Calculated properties

We ran HSE06-D3//r2SCAN+rVV10 on SiMe3(OEt) adsorbed on amorphous SiO2 with 4.1 OH per nm² (coverage 0.69 per nm², intact) (remark: the same calculation in r2SCAN+rVV10 missed its lab check; one small patch, and a learned potential made the glass; the surface is metastable, as it has a lower form) and found that its adsorption energy (negative if bound) is -1.13 eV.